DFT results

BLYP run on orthorhombic TiWO4(110) surface (Pmc21), t_film = 7.2 Å (remark: doubtful: the gap is so narrow that the bands may be crossed or inverted) finished: theoretical lowest direct bandgap = 0.137 eV
DFT-PBEsol run on Mg3CdZn2O6 (Pmm2), Cu substituting for Zn (site 1 of 2), 1 in 8 finished: total spin moment per cell = 1 Bohr magnetons, largest single-site spin moment (m_max) = 0.574 Bohr magnetons
DFT-r2SCAN run on orthorhombic NiPuC2 (Amm2) finished: net magnetization = 1.37 μ_B/atom
DFT-HSE06 run on orthorhombic In3NP2(110) surface (Cmc21), t_film = 11.5 Å finished: IP = 5.61 eV
DFT-PBEsol run on tetragonal Ga2Ir3Fe(101) surface (P4/mmm), t_film = 5.7 Å finished: net magnetization = 0.62 μ_B/atom
DFT-PBEsol run on orthorhombic Pd4SrSi (Pmma), strontium-site yttrium, sublattice concentration 1/4 finished: ΔE_sub = -1.03 eV
DFT-PBEsol run on tetragonal ZnAg4Pd5 (P4/mmm) finished: volume = 15.2 Å^3/atom
DFT-r2SCAN run on Rb3HCl2, (11-20) film, about 9 Å thick ({110} on the underlying cubic axes), with Cs for the outermost Rb finished: theoretical band gap Eg = 3.33 eV
DFT-HSE06 run on Ca2MnWN4 (Pmn21) finished: theoretical widest DOS gap near the Fermi level EF = 2.722 eV, theoretical highest occupied to lowest unoccupied eigenvalue gap = 2.722 eV, largest single-site spin moment (m_max) = 4.176 Bohr magnetons
DFT-PBEsol run on PbCl2, (001) thin film, ca. 9 Å thick, outermost chlorine exchanged for bromine finished: CBM depth below vacuum = 3.51 eV
sX-LDA run on trigonal ordered Ga0.5Al0.5P0.5Sb0.5 (P3m1) finished: theoretical highest occupied to lowest unoccupied eigenvalue gap = 0.017 eV
DFT-r2SCAN run on orthorhombic RhMoTi3(001) surface (Cmcm), t_film = 4.4 Å finished: workfunction = 4.29 eV
r²SCAN+SOC run on SrAu3Zn2 (P6/mmm), Sn substituting for Zn, 1 in 12 (remark: doubtful: it includes the strain energy of another functional's geometry) finished: ΔE_sub = 0.49 eV
DFT-r2SCAN run on Ca6Ge2O (P21/c), neutral N interstitial, 36-atom cell, from the pure elements (remark: doubtful) finished: energy of formation = -3.44 eV
DFT-r2SCAN run on orthorhombic Ru3Co2Mn (Amm2) (remark: doubtful: it includes the strain energy of another functional's geometry) finished: ΔE_mix vs. Amm2 MnRu5 and Amm2 MnCo5 = 103.1 meV per atom
DFT-HSE06 run on trigonal MnSrCs2Br6(10-10) surface (P-3m1), t_film = 13.3 Å finished: surface energy = 0.06 J/m2